With PW91, we obtain for the hexagonal Ga1 Se1 (101̄0) surface [P6₃/mmc] (13.3 Å slab) a surface energy of 0.31 J/m².
With DFT-PBEsol, we obtain for rhombohedral Co1 Ni1 O2 [R3̄m] a formation enthalpy of -0.94 eV/atom.
Calculations on rhombohedral Al2 Ga3 Sb5 [R3m] with LAK (remark: doubtful: it includes the strain energy of another functional's geometry) yield a formation enthalpy of -0.25 eV/atom.
Calculations on orthorhombic Co1 Cu2 Ni1 [Pmmm] with DFT-PBEsol (remark: without LO-TO splitting) yield a highest-frequency Γ mode without LO–TO splitting of 287 1/cm.
Calculations on the trigonal Al2 Ga1 Li3 O6 (101̄0) surface [P31m] (9.3 Å slab) with DFT (r2SCAN) yield an E_vac − E_VBM of 6.19 eV.
With r2SCAN+SOC, we obtain for a neutral Ga vacancy (next to 1 Bi and 3 Sb) in Ga2SbBi [R3m] (28-atom cell) a D(E) averaged from about 0.4 eV below to about 0.4 eV above EF of 0.272 states/eV per atom.
In experiments on N1 V1 (Fm-3m), the work function is 2.75 eV (thermionic emission). Calculations on the cubic N1 V1 (110) surface [F4̄3m] (13.8 Å slab) with r2SCAN+rVV10 yield a work function Φ of 4.52 eV.
With DFT-PBE, we obtain for a (100) thin film of Cr1 O2 (approx. thickness 9 Å, Se instead of the outermost O) a D(E) averaged from about 0.2 eV below to about 0.2 eV above EF of 0.412 states/eV per atom, a spin polarization P close to the Fermi level of 72.38 % and a largest local magnetic moment (spin contribution) of 2.430 μB.
With PBE+D3(BJ), we obtain for a 2D sheet of rhombohedral I1 P1 Zn2 [R3m] (2L) an energy of cleavage of 0.33 J/m².
With rev-vdW-DF2, we obtain for a 2D sheet of trigonal S1 Te1 W1 [P3̄m1] (1 layer thick) an average nearest-neighbour interatomic distance of 2.536 Å, a thickness d from the bottommost to the topmost atom of 3.409 Å and a length of lattice vector a of 3.352 Å.
Calculations on a (010) thin film of Al1 B1 N2 (about 10 Å thick, orientation given in the ordered crystal's axes, with indium in place of the outermost aluminum) with DFT-PBE yield a work function Φ of 4.10 eV.
With DFT-PBEsol, we obtain for the orthorhombic Ag3 Sb1 (100) surface [Pmmn] (9.8 Å slab) a D(E) averaged from about 0.2 eV below to about 0.2 eV above EF of 0.219 states/eV per atom.
Calculations on BiSbTe3 [C2/m] with r2SCAN+D3(BJ) yield a length of lattice vector a of 20.95 Å, a unit-cell parameter b of 4.333 Å, a cell parameter along the c axis of 7.523 Å, a density ρ of 6.990 g cm⁻³, an average nearest-neighbour interatomic distance of 3.042 Å and a β (conventional cell) of 96.81 deg.
With DFT-PBEsol, we obtain for trigonal Co2 Ni1 Si6 [P3̄m1] a cell volume per atom of 12.6 Å3/atom.
Calculations on the (010) surface of ZrTi2N3 [Immm] (6.5 Å film) with DFT (r2SCAN) (remark: doubtful: it includes the strain energy of another functional's geometry) yield a surface energy of 1.42 J/m².
Calculations on the (10-10) surface of LiMg2 [P-3m1] (8.2 Å film) with PET-OMAD-S (machine-learned potential) yield a surface energy of 0.60 J/m².